Computed values

formula  space group  case  method  remark  calculated VBM–CBM gap [eV]
KNaCu2Te2  P-3m1  -  SCAN+rVV10  -  0.8
(11-20)-oriented CuNiBa2 surface  No. 160  4.3 Å thick film  HSE06  -  0.0
BaHfWN4  P21/m  (110) surface, 7.9 Å film  HSE06  -  2.9
SrHN  No. 107  -  r2SCAN  -  2.3
Al3Au2NiZrSc2  -  thin (010)-oriented layer, thickness ≈ 12 Å, indexed as {10-10} in the underlying hexagonal cell, Hg substituted for the outermost Au  r2SCAN  -  0.0
(100)-oriented Pd2W surface  No. 71  4.1 Å thick film  HSE06  -  0.0
HfMoSn3Se10  Cm  -  r2SCAN+rVV10+SOC  -  0.0
(010)-oriented BiFePb2O6 surface  No. 12  5.7 Å thick film  HSE06  not the ground state  2.3